DFT results

We ran rev-vdW-DF2 on the reaction NbH3Cp2(g) + 2 SiH3CH3(g) → NbSi2(s) + 2 CpH(g) + 5/2 H2(g) + 2 CH4(g) (remark: this method missed its lab check, putting depositions too far uphill) and found that its reaction energy (electronic) is -1.32 eV, its free energy change of the reaction at 200 °C, 1 bar of each gas is -3.24 eV, its free energy change of the reaction at 300 °C, 1 bar of each gas is -3.66 eV and its free energy change of the reaction at 400 °C, 1 bar of each gas is -4.07 eV.